intermetallic Pt5Pb (Cmmm) / PET-OMat-S (machine-learned potential) / shear modulus (Hill average) 20.14 GPa / Young's modulus (Hill average) 58.28 GPa / highest zone-centre vibration of the computed cell 155.0 cm⁻¹ / Poisson's ratio (Hill average) 0.447 / longitudinal speed of sound in a polycrystal 3.299 km/s / transverse speed of sound in a polycrystal 1.020 km/s
Ti2Co3Ir3 (R-3m), 1 + 1 superlattice / SevenNet-l3i5 (machine-learned potential) / shear modulus (Hill average) 78.83 GPa / Young's modulus (Hill average) 212.3 GPa / Poisson's ratio (Hill average) 0.347 / longitudinal speed of sound in a polycrystal 5.049 km/s / transverse speed of sound in a polycrystal 2.445 km/s / elastic Debye temperature 344.7 K
intermetallic Pd3Pt3Cu4 (P2/m), SL with (m, n) = (1, 1) / MACE-MPA-0 (machine-learned potential) / shear modulus (Hill average) 61.12 GPa / Young's modulus (Hill average) 164.1 GPa / Poisson's ratio (Hill average) 0.343 / longitudinal speed of sound in a polycrystal 4.352 km/s / transverse speed of sound in a polycrystal 2.130 km/s / elastic Debye temperature 293.6 K
IrPtCu (C2/m) / MACE-MPA-0 (machine-learned potential) / shear modulus (Hill average) 91.77 GPa / Young's modulus (Hill average) 243.6 GPa / highest zone-centre vibration of the computed cell 205.2 cm⁻¹ / Poisson's ratio (Hill average) 0.327 / longitudinal speed of sound in a polycrystal 4.498 km/s / transverse speed of sound in a polycrystal 2.280 km/s
intermetallic Cu3Ag3Al2 (Pmm2), SL with (m, n) = (1, 1) / SevenNet-l3i5 (machine-learned potential) / shear modulus (Hill average) 27.59 GPa / Young's modulus (Hill average) 76.44 GPa / highest zone-centre vibration of the computed cell 255.8 cm⁻¹ / Poisson's ratio (Hill average) 0.385 / longitudinal speed of sound in a polycrystal 4.322 km/s / transverse speed of sound in a polycrystal 1.866 km/s
Mg3ZnSe4 (P-43m) / PET-MAD-S 1.6 (machine-learned potential) / shear modulus (Hill average) 20.16 GPa / Young's modulus (Hill average) 53.41 GPa / elastic constant C11 66.80 GPa / elastic constant C12 42.78 GPa / elastic constant C44 28.52 GPa / highest zone-centre vibration of the computed cell 312.1 cm⁻¹
intermetallic Pt3Cu2 (R-3m) / MACE-MPA-0 (machine-learned potential) / shear modulus (Hill average) 65.72 GPa / Young's modulus (Hill average) 178.4 GPa / elastic constant C11 337.1 GPa / elastic constant C12 163.7 GPa / elastic constant C13 145.6 GPa / elastic constant C33 303.3 GPa
intermetallic TiNiIn (P6_3/mmc) / MACE-MPA-0 (machine-learned potential) / shear modulus (Hill average) 40.04 GPa / Young's modulus (Hill average) 108.6 GPa / elastic constant C11 220.3 GPa / elastic constant C12 149.6 GPa / elastic constant C13 68.60 GPa / elastic constant C33 164.9 GPa
Ca2Sn4Se3S3 (P2/m), SL with (m, n) = (1, 1) / PET-MAD-S 1.6 (machine-learned potential) / shear modulus (Hill average) 30.24 GPa / Young's modulus (Hill average) 76.47 GPa / Poisson's ratio (Hill average) 0.264 / longitudinal speed of sound in a polycrystal 4.462 km/s / transverse speed of sound in a polycrystal 2.526 km/s / elastic Debye temperature 282.6 K
intermetallic Ta2Mo3W3 (Pmmm), SL with (m, n) = (1, 1) / EAM (force field) / shear modulus (Hill average) 117.1 GPa / Young's modulus (Hill average) 304.8 GPa / Poisson's ratio (Hill average) 0.301 / longitudinal speed of sound in a polycrystal 5.188 km/s / transverse speed of sound in a polycrystal 2.767 km/s / elastic Debye temperature 363.0 K
TiBrClI2 (Cmmm), SL with (m, n) = (1, 1) / PET-OMat-S+D3(BJ) (machine-learned potential) / shear modulus (Hill average) 10.20 GPa / Young's modulus (Hill average) 25.22 GPa / Poisson's ratio (Hill average) 0.236
NbSiC2 (Pmc2_1) / PET-MAD-S 1.6 (machine-learned potential) / shear modulus (Hill average) 94.24 GPa / Young's modulus (Hill average) 245.1 GPa / highest zone-centre vibration of the computed cell 879.6 cm⁻¹ / Poisson's ratio (Hill average) 0.301 / longitudinal speed of sound in a polycrystal 8.047 km/s / transverse speed of sound in a polycrystal 4.297 km/s
KRbCu2C4 (P4/mmm), 1 + 1 superlattice / PET-MAD-S 1.6+D3(BJ) (machine-learned potential) / shear modulus (Hill average) 16.34 GPa / Young's modulus (Hill average) 42.24 GPa / elastic constant C11 28.47 GPa / elastic constant C12 18.06 GPa / elastic constant C13 -2.66 GPa / elastic constant C33 335.0 GPa
Mg2RuIrZn2 (Amm2), 1 + 1 superlattice / PET-OMat-S (machine-learned potential) / shear modulus (Hill average) 47.04 GPa / Young's modulus (Hill average) 124.6 GPa / highest zone-centre vibration of the computed cell 321.1 cm⁻¹ / Poisson's ratio (Hill average) 0.325 / longitudinal speed of sound in a polycrystal 4.571 km/s / transverse speed of sound in a polycrystal 2.329 km/s
BaSrNi2Sn2 (P21/m), 2 + 2 superlattice / SevenNet-0 (machine-learned potential) / shear modulus (Hill average) 13.79 GPa / Young's modulus (Hill average) 35.74 GPa / Poisson's ratio (Hill average) 0.296 / longitudinal speed of sound in a polycrystal 2.813 km/s / transverse speed of sound in a polycrystal 1.514 km/s / elastic Debye temperature 168.4 K
CeAuSbBi (Pmm2) / MACE-MPA-0 (machine-learned potential) / shear modulus (Hill average) 30.07 GPa / Young's modulus (Hill average) 77.39 GPa / highest zone-centre vibration of the computed cell 125.5 cm⁻¹ / Poisson's ratio (Hill average) 0.287 / longitudinal speed of sound in a polycrystal 3.079 km/s / transverse speed of sound in a polycrystal 1.684 km/s
Cd4SSeTe2 (I-4) / Stillinger-Weber (force field) / shear modulus (Hill average) 25.85 GPa / Young's modulus (Hill average) 65.88 GPa / elastic constant C11 76.95 GPa / elastic constant C12 35.55 GPa / elastic constant C13 34.37 GPa / elastic constant C33 74.95 GPa
hafnium zirconium cadmium carbide (HfZrCdC) (C2/m), SL with (m, n) = (2, 2) / PET-OMat-S (machine-learned potential) / shear modulus (Hill average) 70.99 GPa / Young's modulus (Hill average) 175.9 GPa / Poisson's ratio (Hill average) 0.239 / longitudinal speed of sound in a polycrystal 4.704 km/s / transverse speed of sound in a polycrystal 2.754 km/s / elastic Debye temperature 350.3 K
Ir2Co3Ni3 (Pmn21), 2 + 2 superlattice / SevenNet-0 (machine-learned potential) / shear modulus (Hill average) 62.77 GPa / Young's modulus (Hill average) 169.5 GPa / Poisson's ratio (Hill average) 0.350 / longitudinal speed of sound in a polycrystal 4.583 km/s / transverse speed of sound in a polycrystal 2.201 km/s / elastic Debye temperature 323.5 K
Ti2TaNbBi2 (P21/m), 2 + 2 superlattice / SevenNet-0 (machine-learned potential) / shear modulus (Hill average) 37.19 GPa / Young's modulus (Hill average) 100.0 GPa / Poisson's ratio (Hill average) 0.345 / longitudinal speed of sound in a polycrystal 3.812 km/s / transverse speed of sound in a polycrystal 1.854 km/s / elastic Debye temperature 227.9 K
magnesium chromium molybdenum nitride (Mg2CrMoN4) (P-6m2), SL with (m, n) = (1, 1) / PET-OMat-S (machine-learned potential) / shear modulus (Hill average) 176.9 GPa / Young's modulus (Hill average) 422.5 GPa / highest zone-centre vibration of the computed cell 755.3 cm⁻¹ / Poisson's ratio (Hill average) 0.194 / longitudinal speed of sound in a polycrystal 9.082 km/s / transverse speed of sound in a polycrystal 5.595 km/s
Zr8Cu2AsP (P422), 1 + 1 superlattice / PET-OMat-S (machine-learned potential) / shear modulus (Hill average) 40.67 GPa / Young's modulus (Hill average) 108.8 GPa / highest zone-centre vibration of the computed cell 281.8 cm⁻¹ / Poisson's ratio (Hill average) 0.337 / longitudinal speed of sound in a polycrystal 4.892 km/s / transverse speed of sound in a polycrystal 2.424 km/s
HfTiCo2Pd2In2 (P4/nmm), SL with (m, n) = (2, 2) / PET-OMat-S (machine-learned potential) / shear modulus (Hill average) 41.25 GPa / Young's modulus (Hill average) 112.8 GPa / elastic constant C11 196.5 GPa / elastic constant C12 85.49 GPa / elastic constant C13 138.1 GPa / elastic constant C33 165.5 GPa
MgAgHf2Zr2Pd2 (P4mm), SL with (m, n) = (1, 1) / PET-MAD-S 1.6 (machine-learned potential) / shear modulus (Hill average) 42.25 GPa / Young's modulus (Hill average) 109.0 GPa / elastic constant C11 137.2 GPa / elastic constant C12 75.25 GPa / elastic constant C13 70.59 GPa / elastic constant C33 93.53 GPa
intermetallic MoPt2 (I4/mmm) / SevenNet-l3i5 (machine-learned potential) (remark: doubtful: it relaxed to a cell whose proportions differ from the given one's by over 8%) / shear modulus (Hill average) 53.63 GPa / Young's modulus (Hill average) 149.8 GPa / elastic constant C11 298.3 GPa / elastic constant C12 199.7 GPa / elastic constant C13 230.3 GPa / elastic constant C33 261.5 GPa
CaIrPtSiGe (Pmm2), SL with (m, n) = (1, 1) / SevenNet-0 (machine-learned potential) / shear modulus (Hill average) 22.26 GPa / Young's modulus (Hill average) 63.10 GPa / highest zone-centre vibration of the computed cell 355.8 cm⁻¹ / Poisson's ratio (Hill average) 0.417 / longitudinal speed of sound in a polycrystal 4.015 km/s / transverse speed of sound in a polycrystal 1.515 km/s
Al2AsP (P-3m1), SL with (m, n) = (2, 2) / GFN1-xTB (tight binding) / shear modulus (Hill average) 25.48 GPa / Young's modulus (Hill average) 69.42 GPa / Poisson's ratio (Hill average) 0.362 / longitudinal speed of sound in a polycrystal 5.501 km/s / transverse speed of sound in a polycrystal 2.558 km/s / elastic Debye temperature 333.3 K
CaUSi4 (I-4m2), 1 + 1 superlattice / PET-OMat-S (machine-learned potential) / shear modulus (Hill average) 41.82 GPa / Young's modulus (Hill average) 107.7 GPa / highest zone-centre vibration of the computed cell 459.9 cm⁻¹ / Poisson's ratio (Hill average) 0.288 / longitudinal speed of sound in a polycrystal 4.953 km/s / transverse speed of sound in a polycrystal 2.704 km/s
PtSiGe (P4/mmm), SL with (m, n) = (2, 2) / PET-OMAD-S (machine-learned potential) / shear modulus (Hill average) 19.20 GPa / Young's modulus (Hill average) 54.85 GPa / Poisson's ratio (Hill average) 0.429 / longitudinal speed of sound in a polycrystal 3.988 km/s / transverse speed of sound in a polycrystal 1.409 km/s / elastic Debye temperature 185.7 K
Rb2K2AgAuP2 (Pm), SL with (m, n) = (2, 2) / PET-OMat-S (machine-learned potential) / shear modulus (Hill average) 7.85 GPa / Young's modulus (Hill average) 20.72 GPa / Poisson's ratio (Hill average) 0.320 / longitudinal speed of sound in a polycrystal 2.685 km/s / transverse speed of sound in a polycrystal 1.381 km/s / elastic Debye temperature 146.5 K
intermetallic Co2Cu2NiAg (Cm), SL with (m, n) = (2, 2) / PET-OMat-S (machine-learned potential) / shear modulus (Hill average) 57.60 GPa / Young's modulus (Hill average) 153.2 GPa / Poisson's ratio (Hill average) 0.329 / longitudinal speed of sound in a polycrystal 4.950 km/s / transverse speed of sound in a polycrystal 2.497 km/s / elastic Debye temperature 360.8 K
β-HgS (F-43m) / CHGNet 0.3.0 (machine-learned potential) / shear modulus (Hill average) 13.89 GPa / Young's modulus (Hill average) 38.66 GPa / elastic constant C11 73.37 GPa / elastic constant C12 52.24 GPa / elastic constant C44 16.69 GPa / Poisson's ratio (Hill average) 0.391 [measured: C11 = 81.3 GPa (β, 300 K), C12 = 62.2 GPa (β, 300 K), C44 = 26.4 GPa (β, 300 K)]